Within PBE, the (1 0 0) surface plane of PbSi4Ge5 in I-4m2 (film thickness 4.1 Å) is found to have a density of states N(E) averaged over approximately E_F ± 0.2 eV of 0.362 states/eV per atom.

Within PW91, the (1 1 1) surface plane of fcc cobalt metal (film thickness 8.1 Å) is found to have a density of states N(E) averaged over approximately E_F ± 0.2 eV of 0.802 states/eV per atom, a degree of spin polarisation around E_F of -62.42 % and a maximum spin magnetic moment on a single atom of 1.767 μB.

Within LDA, the (110) surface of Fe2PtNi in Pmmm (6.3 Å film) is found to have a density of states N(E) averaged over approximately E_F ± 0.2 eV of 0.974 states/eV per atom, a degree of spin polarisation around E_F of -56.85 % and a maximum spin magnetic moment on a single atom of 2.755 μB.

A slab model of the (110) surface of LuAuSn (~7 Å thick) was studied in PBE, where its density of states N(E) averaged over approximately E_F ± 0.2 eV equals 0.951 states/eV per atom.